Computed values

r2SCAN+rVV10 predicts that the (110) surface of CdBeSiTe4 [I-4] has a surface energy per unit area of 0.52 J/m2.

r2SCAN meta-GGA predicts that the orthorhombic Li$_{3}$Ti$_{3}$V$_{5}$Co$_{8}$Si$_{8}$ (010) surface [Pmm2] (nonmagnetic calculation) (remark: may be polar) has a surface energy per unit area of 2.45 J/m2.

r2SCAN+rVV10 gives the hexagonal CsDyS$_{2}$ (10$\bar{1}$0) surface [P6$_{3}$/mmc] a surface energy per unit area of 0.61 J/m2.

r2SCAN+U gives the rhombohedral NiGeO$_{3}$ (10$\bar{1}$7) surface [R$\bar{3}$] a surface energy per unit area of 1.27 J/m2.

r2SCAN+rVV10 gives the tetragonal Cd$_{2}$SiAs$_{2}$Br$_{2}$ (110) surface [I$\bar{4}$2d] (remark: perhaps lowered by a distortion) a surface energy per unit area of 0.48 J/m2.

r2SCAN meta-GGA predicts that the pyrochlore Eu$_{2}$Pt$_{2}$O$_{7}$ (211) surface has a surface energy per unit area of 1.79 J/m2.

r2SCAN meta-GGA gives the triclinic MgMoO$_{4}$ (100) surface [P$\bar{1}$] a surface energy per unit area of 0.42 J/m2.

r2SCAN meta-GGA gives the monoclinic Na$_{3}$Er$_{2}$IrS$_{6}$ (10$\bar{1}$) surface [C2/m] a surface energy per unit area of 0.56 J/m2.

r2SCAN meta-GGA gives the monoclinic Zr$_{2}$WC$_{3}$ (131) surface [C2/m] a surface energy per unit area of 1.48 J/m2.

r2SCAN meta-GGA predicts that the orthorhombic Y$_{2}$NiSn$_{6}$ (041) surface [Cmmm] (nonmagnetic calculation) has a surface energy per unit area of 0.86 J/m2.

r2SCAN meta-GGA gives the orthorhombic Nb$_{3}$Rh$_{2}$B$_{4}$ (170) surface [Immm] a surface energy per unit area of 2.48 J/m2.

r2SCAN meta-GGA gives the (10-14) surface of Sc2SbAs [R-3m] a surface energy per unit area of 0.65 J/m2.

r2SCAN+rVV10 gives the (001) surface of LiAl5Sb4Te2 [C2] a surface energy per unit area of 0.62 J/m2.

r2SCAN+D4 gives the monoclinic LiBiO$_{2}$(OH)$_{2}$ (001) surface [P2$_{1}$/c] a surface energy per unit area of 0.83 J/m2.

r2SCAN+rVV10 gives the (012) surface of H2BPO5 [P1] a surface energy per unit area of 0.61 J/m2.

r2SCAN meta-GGA predicts that the (01-12) surface of NaSr3SbO6 [R-3c] has a surface energy per unit area of 1.15 J/m2.

r2SCAN+rVV10 gives the tetragonal MgBeTe$_{2}$ (103) surface [I$\bar{4}$2d] a surface energy per unit area of 0.61 J/m2.

r2SCAN+rVV10 gives the (100) surface of LaTh3C4 [Pm-3m] a surface energy per unit area of 1.02 J/m2.

r2SCAN+rVV10 predicts that the (02-21) surface of In2(CN2)3 [R-3c] has a surface energy per unit area of 0.76 J/m2.

r2SCAN meta-GGA gives the monoclinic Mg$_{15}$AlTe$_{8}$Se$_{8}$ (100) surface [Cm] a surface energy per unit area of 0.39 J/m2.

r2SCAN+rVV10 predicts that the orthorhombic Ti$_{4}$C$_{2}$Bi$_{3}$ (001) surface [Immm] (remark: perhaps lowered by a distortion) has a surface energy per unit area of 0.26 J/m2.

r2SCAN meta-GGA predicts that the orthorhombic Sr$_{5}$NiPd$_{2}$Zn$_{2}$ (041) surface [Cmc2$_{1}$] (nonmagnetic calculation) has a surface energy per unit area of 0.44 J/m2.

r2SCAN+rVV10 gives the orthorhombic CoTe$_{3}$ (102) surface [Pnnm] (nonmagnetic calculation) a surface energy per unit area of 0.54 J/m2.

r2SCAN meta-GGA predicts that the (110) surface of ScPa3N4 [P4/nmm] has a surface energy per unit area of 1.61 J/m2.